First-principles data

r²SCAN molecular dynamics predicts that the recoil ejection of Pd from the surface of clean (100) surface of palladium (1.21 nm² cell at 0 K, one run after an energy transfer of 5.426 eV knocks the outermost Pd outward along the normal, initially 8 Pd–Pd bonds to the surface) has a force pulling the Pd back (at 16.84 fs) of 1.33 eV/Å, a force pulling the Pd back (at 35.42 fs) of 1.59 eV/Å, a force pulling the Pd back (at 52.36 fs) of 1.74 eV/Å, a force pulling the Pd back (at 75.34 fs) of 1.70 eV/Å, a force pulling the Pd back (at 102.78 fs) of 1.38 eV/Å and a force pulling the Pd back (at 130.54 fs) of 1.01 eV/Å.